Computed values

- Ta (tantalum) (space group Im$\bar{3}$m), Ta-site Sb impurity at the screw dislocation (b = 1/2⟨111⟩), slip vector 1/2⟨111⟩, line sense along ⟨111⟩, one defect per 8.5 Å of dislocation length: r2SCAN on PBEsol geometries (remark: this method missed its lab check) binding energy to the dislocation (positive = attractive) 0.22 eV
- GaAs (gallium arsenide) (space group F$\bar{4}$3m), germanium on the gallium sublattice at the As-core 30° Shockley partial dislocation, Burgers vector 1/6⟨112⟩, line along ⟨110⟩, glide plane (111), core structure: glide set, with its core atoms paired along the line, one defect per 16.0 Å of line: HSE06 on r2SCAN geometries (remark: the same calculation in r2SCAN missed its lab check in Si; includes the potential of a charged line, which depends on the cell) dislocation binding energy for a Fermi level 0.12 eV above the valence band maximum, positive if attractive 0.02 eV, dislocation binding energy for a Fermi level 0.93 eV above the valence band maximum, positive if attractive 0.50 eV